Simulation summary

PBE run on tetragonal sodium hydroxide in P4122, tetragonal finished: elastic shear modulus = 10.7 GPa, modulus of elasticity = 28 GPa
r2SCAN+rVV10 run on monoclinic PbU2O4Cl4 in P21/m, monoclinic finished: elastic shear modulus = 26 GPa, modulus of elasticity = 65 GPa